First-principles data

* otherwise H-terminated Si(001)-2×1, band of the twist of BH2 bonded to two Si (one mode per cell) at the reacting site after the step BH3(g) → BH2* + H* (at neighbouring atoms of two dimers in one row (bare Si and bare Si)), 2.4 nm² per periodic cell: DFT (PBEsol) (remark: the product may have lower forms) harm. freq. 585 1/cm
* OH-terminated α-cristobalite SiO₂(101) with 4.9 single Si-OH groups per nm², band of the scissor of OH2 bonded to Mg (one mode per cell) at the reacting site before the step Mg-O-H* + HfCl4 → Mg-O-HfCl3* + HCl (earlier: MgCp2 binds at O-H and loses Cp as CpH, then H2O replaces the grafted group's Cp with OH, releasing CpH), 1.6 nm² per periodic cell: r²SCAN+rVV10 (remark: such values missed their lab check in r2SCAN+rVV10; other bonds also changed, which the equation doesn't show) harm. freq. 1624 1/cm, harmonic wavenumber after deuteration (H → D) 1188 1/cm
* Ru(0001), with a quarter layer of O in hcp hollows (2×2), band of the W-O stretch of O bonded to Ru and W (one mode per cell) at the reacting site after the step WF6 → WF5* + F*, 1.0 nm² cell: r²SCAN+rVV10 (remark: such values missed their lab check in r2SCAN+rVV10; the product may have lower forms) harm. freq. 874 1/cm
* cubic BAs [F-43m], C on As's site, charge -1, Td symmetry, local vibrational mode: the 2nd highest of 4, mostly of atoms other than the defect's C, 3-fold degenerate, in a phonon gap: RPBE at r²SCAN's lattice (remark: its lab check passed, but had no case like this) harmonic vibrational frequency (64-site supercell, single k-point) 587 1/cm
* pristine Cu(110), band of the Mo-O stretch of O bonded to two Cu and Mo (one mode per cell) at the reacting site after the step MoO2Cl2 → MoO2Cl* + Cl*, 1.1 nm² per periodic cell: rev-vdW-DF2 (remark: such values missed their lab check in r2SCAN+rVV10; the product may have lower forms) harm. freq. 723 1/cm
* a-InGaZnO₄ surface at a coverage of 6.9 OH/nm², band of the symmetric C-H stretch of CH3 bonded to C (2 modes per cell) at the reacting site before the step O-H* + O-SiH2(NEt2)* → (O)2SiH2* + HNEt2 (earlier: SiH2(NEt2)2 binds at O-H and loses NEt2 as HNEt2), 1.2 nm² per periodic cell: DFT (PBEsol) (remark: such values missed their lab check in r2SCAN+rVV10; one small patch, and a learned potential made the glass) intensity-weighted average harmonic wavenumber 2951 1/cm
* hydroxylated monoclinic HfO2(001), with 7.6 bridging OH per nm², band of the bend of OH bonded to two Hf (mixed with the bend of OH bonded to three Hf; the 4th highest in wavenumber of 4 such; one mode per cell) at the reacting site after the step O-H* + HfCl4 → O-HfCl3* + HCl, 1.1 nm² cell: rev-vdW-DF2 (remark: such values missed their lab check in r2SCAN+rVV10; the product may have lower forms; less sure, as it couples to atoms that were held) harm. freq. 607 1/cm
* diamond-cubic germanium, In-Li pair (In_Ge–Liᵢ), at the measured lattice, charge 0, C3v symmetry, local vibrational mode: the 2nd highest of 2, 2-fold degenerate: RPBE harmonic vibrational frequency (64-site supercell, single k-point) 348 1/cm
* pristine Mo(110), band of the antisymmetric stretch of H bonded to Mo and Si (mixed with the symmetric stretch of H bonded to Mo and Si; 2 modes per cell) at the reacting site after the step SiH2Cl2 → SiH2Cl* + Cl*, 1.1 nm² per periodic cell: rev-vdW-DF2 (remark: such values missed their lab check in r2SCAN+rVV10; the product may have lower forms) intensity-weighted average harmonic wavenumber 976 1/cm
* ZB gallium monoarsenide, As-B pair (As_Ga–B_Ga), charge 0, Cs symmetry, local vibrational mode: the 3rd highest of 3: PBEsol at r²SCAN's lattice harmonic vibrational frequency (64-site supercell, single k-point) 480 1/cm
* monoclinic zirconium(IV) oxide [P2₁/c, No. 14], Si-Sr pair (Si_Zr–Sr_Zr), charge -2, C1 symmetry, local vibrational mode: the 3rd highest of 3, mainly a stretch of O-Si: RPBE at r²SCAN's lattice (remark: its lab check passed, but had no case like this; the structure may be metastable in r2SCAN) harm. freq. 836 1/cm
* pristine Ir(111), band of the antisymmetric deformation of CH3 bonded to C (4 modes per cell) at the reacting site after the step ZnEt* → Zn* + Et* (earlier: ZnEt2 dissociates at its bond to Et), 1.0 nm² per periodic cell: rev-vdW-DF2 (remark: such values missed their lab check in r2SCAN+rVV10; the product may have lower forms) intensity-weighted average harmonic wavenumber 1401 1/cm
* (0001) face of beta-Si₃N₄ carrying 6.0 NH₂ sites and 6.0 NH sites per nm², band of the antisymmetric N-H stretch of weakly hydrogen-bonded NH2 bonded to Si (3 modes per cell) at the reacting site before the step N-H* + Si(nPr)(OMe)3 → N-Si(nPr)(OMe)2* + MeOH, 1.5 nm² per periodic cell: rev-vdW-DF2 (remark: such values missed their lab check in r2SCAN+rVV10) intensity-weighted average harmonic wavenumber 3491 1/cm
* bare AlN(101̄0) surface, band of the antisymmetric N-C stretch of CH3 bonded to N (one mode per cell) at the reacting site after the step SiMe3(NMe2) → SiMe3* + NMe2*, 0.9 nm² per periodic cell: rev-vdW-DF2 (remark: the product may have lower forms) harm. freq. 1143 1/cm